Computed values

With DFT (r2SCAN), we obtain for RbN2 (No. 139) (-0.75% biaxial strain in the (100) plane) a volume per atom of 21.3 Å^3/atom.
With optB88-vdW, we obtain for TaBiBr8 (No. 10) a volume per atom of 31.8 Å^3/atom.